First-principles data

rev-vdW-DF2 gives HCl on Si-terminated MnP-type RhSi(011), axes b < a < c (remark: this method missed its lab check) an adsorption energy E_ads (negative = bound) of -0.34 eV.
HSE06-D3//r2SCAN+rVV10 gives CF2 on the (101) surface of α-cristobalite SiO2 carrying 4.9 Si–CH3 groups per nm² (coverage 0.61 per nm², intact) (remark: not checked against measurements; at best metastable, as a reacted form is lower in r2SCAN+rVV10) an adsorption energy (negative if bound) of -0.14 eV.
rev-vdW-DF2//r2SCAN+rVV10 gives BF3 on hydroxylated hexagonal La2O3(0001) at 10.0 OH nm⁻² (coverage 0.83 per nm², intact) (remark: not checked against measurements; one of several forms of this termination; the surface is metastable, as it has a lower form) an adsorption energy (negative if bound) of -2.20 eV.
HSE06-D3//r2SCAN+rVV10 gives AsH3 on hydroxylated anatase TiO2(001) with 4.7 terminal OH per nm² (coverage 0.78 per nm², intact) (remark: not checked against measurements; the real surface's reconstruction is left out) an adsorption energy (negative if bound) of -0.43 eV.
rev-vdW-DF2 predicts that adsorbed Si(CH3)3(OC(CF3)(CHC(CF3)(O))) on iridium (111) (remark: this method missed its lab check) has an adsorption energy E_ads (negative = bound) of -2.08 eV and a ΔE_f (references: CH4(g), SiH4(g), H2O(g), HF(g), H2(g)) of 7.83 eV.
r2SCAN+rVV10 gives CF/TiN(100), clean surface (coverage 0.86 per nm², intact) (remark: this method missed its lab check; at best metastable, as a reacted form is lower in r2SCAN+rVV10) an adsorption energy (negative if bound) of -3.50 eV.
ωB97M-V//r2SCAN+rVV10 gives SiMe4 adsorbed on Si(111), with one CH3 on each top Si atom (coverage 0.87 per nm², intact) (remark: not checked against measurements) an adsorption energy (negative if bound) of -0.32 eV.
RPBE-D3//r2SCAN+rVV10 predicts that RuO4 adsorbed on amorphous Al2O3 with 7.2 F per nm² (coverage 0.90 per nm², intact) (remark: not checked against measurements; one small patch, and a learned potential made the glass; the surface is metastable, as it has a lower form) has an adsorption energy (negative if bound) of -0.78 eV.
RPBE//rev-vdW-DF2 predicts that the Si-terminated HfSi(210) slab with CH3 adsorbed (bulk axes b < c < a) (remark: the same calculation in rev-vdW-DF2 missed its lab check) has an adsorption energy E_ads (negative = bound) of -1.33 eV and a ΔE_form (ref. CH4(g) and H2(g)) of 1.04 eV.
optB88-vdW//rev-vdW-DF2 predicts that the CH(CH2CH3)CH2CH2CH2CH2CH2 ring adsorbed on Ru(0001) (remark: the same calculation in rev-vdW-DF2 missed its lab check) has an adsorption energy E_ads (negative = bound) of -1.04 eV and a ΔE_form (ref. CH4(g) and H2(g)) of 3.98 eV.
r2SCAN+rVV10//rev-vdW-DF2 gives adsorbed MoCl4 on Si-terminated Mo3Si(110) (remark: the same calculation in rev-vdW-DF2 missed its lab check) an adsorption energy E_ads (negative = bound) of -2.98 eV and a formation energy referenced to solid Mo and gas-phase HCl and H2 of -3.81 eV.
RPBE//rev-vdW-DF2 gives atomic I coadsorbed with a pre-existing Si adlayer (16.9 atoms nm⁻²) on Si-terminated tetragonal MoSi2(112) (1.24 nm² cell) (remark: the same calculation in rev-vdW-DF2 missed its lab check on clean surfaces; the surface itself rearranges; the layer rearranges into a lower form than its reference; the layer has a lower arrangement that the search missed) an adsorption energy E_ads (negative = bound) of -2.27 eV and a change in adsorption energy relative to the clean surface (positive = weaker binding) of 0.05 eV.
RPA@PBEsol//r2SCAN+rVV10 gives WF6 adsorbed on monolayer MoS2 (freestanding) (coverage 0.72 per nm², intact) (remark: not checked against measurements) an adsorption energy (negative if bound) of -0.22 eV.
rev-vdW-DF2 predicts that the F adatom on C-precovered, Al-terminated RuAl(100) (7.4 C/nm²) (1.07 nm² cell) (remark: this method missed its lab check on clean surfaces; the surface itself rearranges; the layer rearranges into a lower form than its reference; the layer has a lower arrangement that the search missed; the search may have missed a lower arrangement of the layer) has an adsorption energy E_ads (negative = bound) of -5.85 eV and a change in adsorption energy relative to the clean surface (positive = weaker binding) of 0.08 eV.
r2SCAN+rVV10 gives SiMe2(NMe2)2 adsorbed on bare AlN(10-10) (coverage 1.08 per nm², intact) (remark: not checked against measurements; at best metastable, as a reacted form is lower in r2SCAN+rVV10) an adsorption energy (negative if bound) of -2.61 eV.
HSE06-D3//r2SCAN+rVV10 gives HfCl4 adsorbed at the bare (-111) face of monoclinic ZrO2 (coverage 0.75 per nm², intact) (remark: not checked against measurements; partly dissociated, with a bond stretched by over 18%) an adsorption energy (negative if bound) of -3.71 eV.